ωB97X-D3(BJ) run on gaseous VO(OH)⁻, quartet, anion of: hydroxooxovanadium finished: Hirshfeld charge of the vanadium atom = -0.08 e, Hirshfeld charge on the terminal O atom bonded to the central V = -0.56 e, q_Hirshfeld(OH) = -0.35 e, unpaired spin population on vanadium from Hirshfeld analysis = 3.04, Hirshfeld atomic spin population of the lone oxygen atom on the central vanadium = -0.08, unpaired spin population on the hydroxyl ligand from Hirshfeld analysis = 0.03
r2SCAN meta-GGA run on a-InGaZnO₄ model prepared by cooling at 3 K/ps, O atom (bonded to 1 In, 1 Ga and 2 Zn; 3.02 Å from the defect) at an O vacancy holding one H (charge -1; as H on metal; the missing O was bonded to 1 In and 2 Ga; nearest metals Ga at 1.6 Å, In at 1.6 Å, Ga at 2.2 Å, In at 3.1 Å and Ga at 3.6 Å) (remark: not checked against measurements; a learned potential made the glass; metals trap two of the electrons, and in HSE06 such forms are almost never as stable as charge +1; without the cell's charged background, about 0.2 eV higher per unit of positive charge; with the core hole its sign may differ) finished: O 1s binding energy shift in the initial-state approximation, relative to the O mean in the pristine film = 0.02 eV, initial-state contribution to the O 1s binding energy shift, referenced to the same atom with no defect present = -0.11 eV
HSE06 on r2SCAN geometries run on InP (F-43m) with Si on 3.12% of the P sites (6.1×10²⁰ cm⁻³), periodic array of neutral dopants, at the undoped r2SCAN+rVV10 lattice, no spin-orbit coupling (remark: not checked against measurements) finished: doping-induced shift of the lowest sublevel of the split valence band edge = -0.557 eV, spectral weight of the lowest VBM-derived level = 10 %, shift caused by doping in the second lowest of the levels split from the top of the valence band = 0.166 eV, VBM spectral weight (second split component from the bottom) = 89 %
r2SCAN+rVV10 run on F-covered Al(111) at a coverage of 3.6 F atoms/nm², starting from the clean surface, removal of one surface atom as AlF(g), surface area of 0.83 nm² per cell (remark: not checked against measurements; a rebuilt layer, which a real surface needn't reach; an upper bound) finished: ΔE_removal at the most favorable site found, with any ligands drawn from the surface = 2.47 eV
HSE06-D3(BJ)//r2SCAN+rVV10 run on amorphous Al₂O₃ surface bearing 7.2 OH groups per nm², reaction C6H13S* + H2 → HexSH + H* at a full inhibitor layer of hexanethiol (bound by HexSH + OH* → C6H13S* + H2O; 4.5 per nm²), A = 1.11 nm² per cell (remark: r2SCAN+rVV10 missed its lab check on layers' densities and losses; one patch of a glass that a learned potential made; the slab has a lower form) finished: apparent activation energy relative to the separated reactants = 1.73 eV, net reaction energy with reactants and products at infinite separation = 1.43 eV
ωB97M-V/SMD//B3LYP-D4 run on second intermediate in the aqueous cleavage of the Ge-O bond of Ge(GeH3)3-OH (a cluster model of germanium) by HF2⁻, 3 further explicit waters, etchant at 1 mol/L, associative path; at this point: adduct finished: Ge-O Wiberg bond order (bond to the leaving group) = 0.53, q_IAO(central Ge) = 0.44 e, leaving O atom charge (IAO) = -0.81 e, Wiberg bond index of the newly formed Ge–F bond = 0.16
HSE06 (partly with r2SCAN force constants) + T-matrix and Boltzmann transport run on B1 magnesium monoxide, carbon atom occupying an oxygen lattice site, defects of charge -2 at 1 × 10²⁰ cm⁻³, no scattering by free electrons or holes (remark: the same calculation in r2SCAN missed its lab check on dopants that give free carriers) finished: lattice thermal conductivity κ_L at room temperature in the mass-only approximation for defect scattering = 54.6 W/mK
LAK on r2SCAN geometries run on amorphous In-Ga-Zn oxide (In:Ga:Zn = 3:2:1), In atom (neighbours O at 2.04, 2.05, 2.12 and 2.34 Å; nearest metal Ga at 3.15 Å; 2.19 Å from the defect) at an O vacancy (charge +1; the missing O was bonded to 2 In and 2 Ga; nearest metals Ga at 1.8 Å, Ga at 1.9 Å, In at 2.2 Å, In at 2.4 Å and Ga at 3.5 Å) (remark: a learned potential made the glass; this form is never the stable one in HSE06) finished: N_s↑ − N_s↓ in the atom's PAW sphere = -0.002 electrons, on-site p spin magnetisation within the PAW radius = -0.001 electrons, on-site d spin population (PAW sphere) = 0.002 electrons